Calculated properties

Within HSE06 with r2SCAN's spin-orbit shift, monolayer PtS₂ stacked on monolayer ZrS₂ is found to have a calculated lower sheet's gap of 1.98 eV and a calculated upper sheet's gap of 2.62 eV.
Within HSE06 with r2SCAN's spin-orbit shift, monolayer MoSeTe stacked on monolayer PtSTe is found to have a calculated lower sheet's gap of 1.23 eV and a calculated upper sheet's gap of 1.59 eV.